Simulation summary

Task: estimate the HSE06-D3(BJ)//r2SCAN+rVV10 result for the reaction Al* + F* + C2H6(g) → Al(C2H5)* + HF(g) at the added Al atom (originally bonded to 5 F) on α-AlF<sub>3</sub>(01-12) with a single AlF<sub>3</sub> ad-unit (1.92 nm² cell) (remark: not checked against measurements).
Answer: ΔE<sub>rxn</sub> for the ligand-uptake step 1.79 eV

Task: estimate the r2SCAN+rVV10 result for the reaction HfBr* + F* + HBr(g) → HfBr2* + HF(g) at the added Hf atom (originally bonded to 6 F) on HfF4(100) with one added HfF4 unit (1.52 nm² cell) (remark: not checked against measurements).
Answer: ΔE<sub>rxn</sub> for the ligand-uptake step 0.27 eV

Q: What does RPBE//r2SCAN+rVV10 give for the reaction Al* + F* + H(Me2amd)(g) → Al(Me2amd)* + HF(g) (Me2amd = N,N'-dimethylacetamidinate) at a top Al atom (originally bonded to 3 O and 3 F) on α-Al<sub>2</sub>O<sub>3</sub>(0001) slab with a fluorinated surface holding 15.3 F per nm² (1.37 nm² cell) (remark: not checked against measurements)?
A: The ΔE<sub>rxn</sub> for the ligand-uptake step is 1.76 eV.

Task: estimate the HSE06-D3(BJ)//r2SCAN+rVV10 result for the reaction In* + F* + HBr(g) → InBr* + HF(g) at a top In atom (originally bonded to 3 O and 3 F) on fluorinated In<sub>2</sub>O<sub>3</sub>(111) surface of the bixbyite phase at a F coverage of 3.4 nm⁻² (1.78 nm² cell) (remark: not checked against measurements).
Answer: ΔE<sub>rxn</sub> for the ligand-uptake step -0.82 eV